First-principles data

At the r²SCAN level, Ba3CaAg4Se2Te2F4 (I4mm) shows a computed Eg (direct) of 1.510 eV.
According to EAM (force field), PtNiCu2Al6 (P3m1) (remark: without LO-TO splitting) has a highest-frequency Γ mode without LO–TO splitting of 323 cm-1.
At the HSE06 level, Mn4CuTe8 (F-43m) shows a computed band gap of 0.00 eV.
At the r²SCAN level, In4AlN4Sb (R3m) (+2% biaxial strain in the (0001) plane) shows an out-of-plane strain ε⊥ for the (0001) orientation of -1.713 %.
According to PBEsol, Co2PtNi2Al5 (P4mm) has a ΔHf of -0.70 eV/atom.
At the r2SCAN+rVV10 level, Mo2Re2S3Te5 (P3m1) (at 0.5 GPa) shows a V/N of 22.3 Å³/atom.
At the PBEsol level, Rh3Ni2Cu (P3m1) shows a magnetization M of 0.36 Bohr magnetons per atom.
At the TPSS level, 1T-SiTe2 (P-3m1) shows a density of states within about 0.2 eV of the Fermi energy of 0.473 states/eV per atom and a mean magnitude of the group velocity on the Fermi surface of 5.229 10⁵ m/s.
According to PBEsol, VRuCoCd (P4mm) has a computed band gap of 0.00 eV.
According to mBJ, Ba6Ni5O15 (R32) (under 9 GPa pressure) has a computed band gap of 1.47 eV.
According to r2SCAN+D3(BJ), P8Te9 (R-3m) has a density of states within about 0.4 eV of the Fermi energy of 0.225 states/eV per atom.
At the PBEsol level, Zr2PtSi2 (Immm) shows a lowest zone-center optical phonon frequency (negative if imaginary) of 116.4 cm-1.
At the WC level, copper(II) sulfide (CuS) (P6_3/mmc) shows a computed band gap of 0.00 eV.
According to PBEsol, Ca3Ag2Ga (P4/mmm) has a computed band gap of 0.00 eV.
According to r²SCAN, Ni2Mo3O8 (P6_3mc) (+1% [0001] uniaxial strain) (remark: doubtful: a label or description may not fit the structure that was computed) has a V/N of 11.2 Å³/atom.
At the mBEEF level, InGaAl4P2As4 (C2/m) shows a density of states within about 0.4 eV of the Fermi energy of 0.359 states/eV per atom.
At the MS1 level, TiCoCu4 (F-43m) (cell parameters taken from ZrCoCu4) shows a magnetization M of 0.19 Bohr magnetons per atom.
At the r2SCAN+D3(BJ) level, SOI2 (P21/m) (on the lattice of SOBr2) shows a computed Eg (direct) of 1.115 eV.
At the revPBE0 level, ZnCdHg4S2Se4 (Cm) shows a computed Eg (direct) of 1.283 eV.
At the WC level, Hg6S2SeTe3 (C2/m) shows a density of states within about 0.4 eV of the Fermi energy of 0.492 states/eV per atom.
At the r2SCAN-L level, Na2LaSbSe4 (P2/m) shows a computed band gap of 1.26 eV.
At the SevenNet-0+D3(BJ) (machine-learned potential) level, AlGaPbBr6 (R3) shows a V/N of 32.7 Å³/atom.
At the HSE06 level, SrSnSe3 (Pm-3m) shows a density of states within about 0.2 eV of the Fermi energy of 0.369 states/eV per atom.
At the N12 level, CeIrCoSi2 (F222) shows a density of states within about 0.4 eV of the Fermi energy of 1.542 states/eV per atom, a spin polarisation near the Fermi level of 36.60 % and a highest spin moment of any atom of 0.574 μB.
At the PBEsol+SOC level, MgMnH6 (P312) (remark: not the ground state) shows a magnetization M of 0.37 Bohr magnetons per atom.
At the PBEsol level, Ge2Sn2S3Se (R-3m) shows a ΔHf of -0.34 eV/atom.
At the PBEsol level, Sc4RhCo2Hg (R-3m) shows a magnetization M of 0.06 Bohr magnetons per atom.
At the PBEsol level, B4NP2As (Pmm2) shows a V/N of 10.5 Å³/atom.
At the LDA+U level, FeGe2F6 (P-1) shows a highest spin moment of any atom of 3.637 μB.
According to HSE06, Li2HgSiSe4 (Pmn21) has a lowest photon energy hν with α ≥ 10 μm⁻¹ of 3.076 eV, a reflectance at 589 nm of 19.66 %, a refractive index n (λ = 589 nm) of 2.593, an extinction coefficient at 589 nm of 0.000, a refractive index n (λ = 193 nm) of 2.309 and an extinction coefficient at 193 nm of 1.427.
According to r²SCAN, Sc4AsO4 (I4/m) has a V/N of 13.6 Å³/atom.
At the r2SCAN+SOC level, ZrCr2SiC4 (P3m1) shows a density of states within about 0.2 eV of the Fermi energy of 0.477 states/eV per atom.